Calculated properties

The reaction O-[C4H12NSi]* + Hf(OiPr)4 → O-Hf(OiPr)3* + [C4H12NSi]OiPr (Hf(OiPr)4 = tetraisopropoxohafnium) at a full inhibitor layer of bis(dimethylamino)dimethylsilane (bound by SiMe2(NMe2)2 + H* → SiC4H12N* + C2H7N; 1.7 per nm²) on amorphous HfO2 surface with an OH density of 6.7 nm⁻² (1.19 nm² supercell, gas pressure 10 Pa) was studied in transition-state theory on r²SCAN+rVV10 (remark: not checked against measurements; crowded by its periodic images; one patch of a glass that a learned potential made; with estimated vibrations), where its log10 of the net rate per site in s⁻¹ at 150 °C, for this reaction in the absence of competing ones equals -16.8, its log10 of the net rate per site in s⁻¹ at 250 °C, for this reaction in the absence of competing ones equals -14.5 and its log10 of the net rate per site in s⁻¹ at 350 °C, for this reaction in the absence of competing ones equals -12.9.